SnPb3Se4 (C2/m, monoclinic) / GAM / volume 32.0 Å³ per atom